Calculated properties

With r2SCAN+rVV10, we obtain for the polar Pca2₁ phase of HfO2 with 6.25 cat.% La and 3.12 cat.% Mo (0 GPa, Hf29La2MoO64 quasirandom supercell, single configuration, single domain, 1-axis on the long axis, 3-axis on the polarization vector as defined from cubic fluorite) an e33 (clamped-ion) of 0.62 C m⁻², an internal-strain contribution to the piezoelectric constant e33 of -2.30 C m⁻² and a clamped-ion elastic constant C33 of 440 GPa.

With r2SCAN+rVV10, we obtain for Hf0.5Zr0.5O2 with the monoclinic P21/c structure, Cr acceptors on 12.5% of the cation sublattice, O-site vacancies (3.12%) providing charge compensation (fully relaxed, single Hf14Zr14Cr4O62 SQS) a mean static k value at fixed strain of 17.7, a smallest eigenvalue of the static ε_r tensor at zero strain change of 15.0, a middle eigenvalue of the static dielectric tensor at fixed strain of 18.3 and a maximum principal value of the clamped static dielectric tensor (constant strain) of 19.9.